Simulation summary

[LDA] alpha-aluminum hydride, biaxial ε_∥ = -2.4%, (0001) plane: reciprocal of the direction-averaged inverse hole effective mass = 0.959 m0
[PBEsol] tetragonal CuBS2 (space group I-42d): reciprocal of the direction-averaged inverse hole effective mass = 0.584 m0
[PBE] rhombohedral Na2BiPO6 (space group R-3) (remark: doubtful): reciprocal of the direction-averaged inverse hole effective mass = 5.463 m0
[PBEsol] rhombohedral MgZn5O6 (space group R3), biaxial ε_∥ = +2%, (0001) plane: reciprocal of the direction-averaged inverse hole effective mass = 0.561 m0, strain energy = 5.704 meV per atom, half-trace of the in-plane stress tensor (compression negative) = 3.913 GPa